DFT results

When a neutral missing germanium atom (v_Ge) in Nb₆PtGe in Pm-3, #200 (cell size N_atoms = 32) is calculated with HSE06, the density of states within about 0.4 eV of the Fermi energy is 0.867 states/eV per atom.